{"compound": "titanium cobalt silicide TiCo2Si6", "space_group": "P-3m1", "system": "-3% biaxial strain in the (11-20) plane", "method": "r²SCAN", "strain normal to the (11-20) plane [%]": 2.564}
{"compound": "W2SnS6", "space_group": "P3m1", "system": "-1% biaxial strain in the (0001) plane", "method": "r2SCAN+D3(BJ)", "remark": "doubtful: the gap is so narrow that the bands may be crossed or inverted", "calculated smallest direct gap [eV]": 1.422}
{"compound": "Sc2SbBi", "space_group": "R-3m", "method": "GGA-PBEsol", "volume [Å³ per atom]": 25.3}
{"compound": "Ba-Ag-Au-Bi compound Ba4AgAu2Bi", "space_group": "R3m", "system": "R3m order with 25% unlike pairs", "method": "r²SCAN", "density of states within about 0.4 eV of the Fermi level [states/eV per atom]": 0.571, "energy relative to the R-3m order [meV/atom]": 0.831}
{"compound": "vanadium cobalt phosphide V4Co5P5", "space_group": "I-4", "method": "GGA-PBEsol", "volume [Å³ per atom]": 13.0}
{"compound": "HgMg4Se2Te3", "space_group": "R3m", "system": "+0.8% uniaxial strain along [11-20]", "method": "GGA-PBEsol", "electron effective mass [electron masses]": 0.11}
{"compound": "yttrium gallium lead germanide Y3Ga2PbGe", "space_group": "Cm", "method": "r2SCAN+SOC", "formation energy [eV per atom]": -0.77}
{"compound": "hafnium indium gallium carbide Hf4InGaC2", "space_group": "R-3m", "method": "HSE06", "formation energy [eV per atom]": -0.81}
{"compound": "Ca-In-Sn compound CaInSn", "space_group": "P63/mmc", "method": "SevenNet-0 (machine-learned potential)", "elastic constant C11 [GPa]": 42.07, "elastic constant C12 [GPa]": 44.17, "elastic constant C13 [GPa]": 22.54, "elastic constant C33 [GPa]": 44.16, "elastic constant C44 [GPa]": 9.37}
{"compound": "MgCN2", "space_group": "P63/mmc", "method": "TASK", "electron effective mass [electron masses]": 0.80}
{"compound": "C4H12F4O2Se2Sn2", "space_group": "P-1", "method": "HSE06+D3", "calculated band gap [eV]": 4.75}
{"compound": "zirconium titanium platinum silicide ZrTi2Pt3Si3", "space_group": "P3m1", "system": "+2% biaxial strain in the (0001) plane, other dimensions held", "method": "GGA-PBEsol", "electron effective mass [electron masses]": 0.50}